Calculations on the (11-20) surface of NaScSTe in R3m (6.0 Å film) with BLYP yield a surface energy of 0.4 J/m².
With PBE+D3(BJ), we obtain for a neutral O interstitial defect in titanium tin sulfide (TiSnS4) in P3m1 (24-site supercell) a calculated widest gap near the Fermi level of 0.741 eV and a calculated gap between filled and empty levels of 0.741 eV.
With PBEsol, we obtain for the (110) surface of zinc-blende InSb in F-43m (4.6 Å film) a surface energy of 0.4 J/m².
Calculations on a neutral N vacancy in Ti4C3N in Pm-3m (32-atom cell, from the pure elements) with PBEsol yield a formation energy of 3.2 eV.